formula & space group & case & theory & result \\
\hline
BeCu$_{2}$SiS$_{4}$ & I$\bar{4}$2m, No. 121 & - & DFT (PBEsol) & lowest Γ-point phonon frequency excluding acoustic modes (imaginary reported as negative) 107.5 cm^-1; directionally averaged lattice thermal conductivity κ$_{L}$ at 300 K 11.24 W m-1 K-1; basal-plane (⊥ c) lattice thermal conductivity at T = 300 K 12.11 W m-1 K-1; lattice contribution to the c-axis thermal conductivity at 300 K 9.508 W m-1 K-1; average lattice thermal conductivity of the isotopically pure crystal at 300 K 11.39 W m-1 K-1 \\
La2HfZrO7 & Cm & at 5 GPa & DFT (PBEsol) & lowest Γ-point phonon frequency excluding acoustic modes (imaginary reported as negative) 99.89 cm^-1; ⟨ε$_{∞}$⟩ 5.289; n$_{avg}$ (long-wavelength limit, mean over directions) 2.300 \\
AgHg$_{2}$GaTe$_{4}$ & I$\bar{4}$2m, No. 121 & - & DFT-LDA & lowest Γ-point phonon frequency excluding acoustic modes (imaginary reported as negative) 26.44 cm^-1 \\
LaNiO$_{3}$ & Imma, No. 74 & +0.75% shear strain between [010] and [001] & PET-MAD-S 1.6 (machine-learned potential) & lowest Γ-point phonon frequency excluding acoustic modes (imaginary reported as negative) 60.23 cm^-1 \\
CaZnGeS4 & I-4 & - & r2SCAN meta-GGA & lowest Γ-point phonon frequency excluding acoustic modes (imaginary reported as negative) 103.2 cm^-1; ⟨ε$_{∞}$⟩ 5.255; n$_{avg}$ (long-wavelength limit, mean over directions) 2.292; n$_{e}$ − n$_{o}$ -0.090 \\
Sc$_{4}$AsSe$_{3}$ & Cmmm, No. 65 & +3% biaxial strain in the (001) plane, other dimensions held & r2SCAN meta-GGA & lowest Γ-point phonon frequency excluding acoustic modes (imaginary reported as negative) 87.69 cm^-1 \\
Pb$_{2}$TeBr$_{2}$ & R$\bar{3}$m, No. 166 & on the lattice of Pb2SeBr2 & r²SCAN+rVV10 & lowest Γ-point phonon frequency excluding acoustic modes (imaginary reported as negative) 45.83 cm^-1 \\
TaMo5 & Cmmm & +2% biaxial strain in the (001) plane, other dimensions held & r2SCAN meta-GGA & lowest Γ-point phonon frequency excluding acoustic modes (imaginary reported as negative) 149.6 cm^-1 \\